monoclinic Ir3Ni2 [C2/m, #12]; PET-OMat-S (machine-learned potential); energy of formation 0.0 eV per atom
rhombohedral CsAcSeTe [R3m, #160]; PBEsol; energy of formation -1.6 eV per atom